formula	space group	case	functional	distance from Mg to Ge (the 4 nearest Ge) [Å]	stretching force constant between Mg and Ge (the 4 nearest Ge) [eV/Å²]
diamond-cubic Ge	Fd-3m	Mg on Ge's site, charge -2	DFT-r2SCAN	2.51	6.3